Simulation summary

- Y2NiGa3 (space group Cm, No. 8): DFT-r2SCAN shear modulus 55.3 GPa, Young's modulus 137 GPa, Poisson ratio 0.24, density 6.48 g/cm³, hydrostatic bulk modulus 87.9 GPa, universal anisotropy index 0.29
- Sn3PS4F3 (space group R3, No. 146): DFT-r2SCAN shear modulus 5.7 GPa, Young's modulus 14.4 GPa, Poisson ratio 0.26, density 3.33 g/cm³, hydrostatic bulk modulus 9.1 GPa, universal anisotropy index 2.7
- SmCrGe3 (space group P63/mmc, No. 194): DFT-r2SCAN shear modulus 51.2 GPa, Young's modulus 128 GPa, Poisson ratio 0.25, density 7.39 g/cm³, hydrostatic bulk modulus 82.5 GPa, universal anisotropy index 0.16
- DyAlGe (space group Cmcm): DFT-r2SCAN shear modulus 63.0 GPa, Young's modulus 153 GPa, Poisson ratio 0.22, density 7.22 g/cm³, hydrostatic bulk modulus 89.7 GPa, universal anisotropy index 0.33